| crystal | space group | system | method | remark | result |
|---|---|---|---|---|---|
| gas-phase dissociative ionization e⁻ + Zr(OEt)4 → Zr(OEt)3 + OEt⁺ (rearranged) + 2 e⁻ | - | - | B2GP-PLYP-D3(BJ)//ωB97X-D3(BJ) | not checked against measurements | thermochemical threshold energy at 0 K 11.21 eV |
| a-In–Ga–Zn–O with cation ratio In:Ga:Zn = 1:2:1 | - | Ga atom (bonded to 5 O at 1.83 to 1.99 Å), pristine, quenched model 1 | HSE06 on r²SCAN geometries | such values missed their lab check; a learned potential made the glass | quadrupole coupling C_Q of ⁷¹Ga 8.3 MHz |
| CdTe (cadmium telluride) | F-43m | (111) lamella of four hexagonal-stacked layers, two-interface total | HSE06 on r²SCAN geometries | - | step in an electron's potential energy across the fault (going towards the cation face) 0.032 eV |
| Cu₂O(100) slab with 5.6 bridge-bonded OH per nm² (native Cu oxide model) | - | HfCl4 adsorbed on a full inhibitor layer of butylphosphonic acid (bound by BuPO3H2 + OH* → PC4H10O3* + H2O; 5.6 per nm²), less one molecule per cell,, supercell area of 1.43 nm² | transition-state theory on optB88-vdW//r²SCAN+rVV10 | not checked against measurements; the adsorbed precursor has a lower state, perhaps behind a barrier; the reference layer relaxed to a lower form; with estimated vibrations | Arrhenius activation energy of molecular desorption (250 °C) 0.58 eV; log10 of the rate constant of molecular desorption in s⁻¹ (150 °C) 9.6; log10 of the rate constant of molecular desorption in s⁻¹ (250 °C) 10.9; log10 of the rate constant of molecular desorption in s⁻¹ (350 °C) 11.8 |
| 4H-silicon carbide | - | (B_C–V_C) defect complex, 4H polytype, charge -1, on the C site with 4 Si at 1.89 Å, atom: C with 4 Si at 1.85 to 1.89 Å, 3.1 Å from the defect | r²SCAN ΔSCF | such values missed their lab check | core-level C 1s binding-energy shift (relative to the same site in the perfect crystal) -0.68 eV; core-level C 1s binding-energy shift (relative to the mean over C's sites in the perfect crystal) -0.70 eV; initial-state part of the C 1s shift (relative to the same site in the perfect crystal) -0.60 eV; final-state (screening) part of the C 1s shift (relative to the same site in the perfect crystal) -0.08 eV |
| wurtzite AlN with 16.7% Ca and 16.7% Hf on the cation sublattice | - | (0001) film, equibiaxial strain +3%, one SQS realization (Al₃₂Ca₈Hf₈N₄₈), single polarization domain | r²SCAN+rVV10 | not checked against measurements | piezoelectric constant e33 2.53 C/m²; piezoelectric constant e31 -0.47 C/m²; piezoelectric constant e15 -0.11 C/m²; piezoelectric constant e31,f of a clamped film -2.06 C/m² |
| orthorhombic Hf0.5Zr0.5O2 between TiN(111) electrodes with 5.6 more O per nm² | - | Ti atom (bonded to 3 N at 2.08 to 2.09 Å and 2 O at 2.17 to 2.29 Å; 3.5 Å from the defect's centre; in the electrode's outer plane that the polarization points towards) at F on O's site (2.0 Å into the orthorhombic Hf0.5Zr0.5O2 from the electrode's outer plane that the polarization points towards) in a stack | r²SCAN ΔSCF | atoms' shifts narrowly missed their lab check; one small model of the interface; the oxide has a head-to-head domain wall | core-level Ti 2p binding-energy shift (relative to the same atom without the defect) -0.20 eV |
| WC-type niobium nitride | P-6m2 | at the r2SCAN equilibrium geometry | r2SCAN | - | mean Fermi velocity 3.09 ×10⁵ m/s |